Computed values

cubic Li3Bi / DFT (PBEsol) / highest Γ-point phonon frequency of the simulation cell 323.3 cm^-1
Cu2SiSe3 (Imm2) / r2SCAN meta-GGA / highest Γ-point phonon frequency of the simulation cell 432.8 cm^-1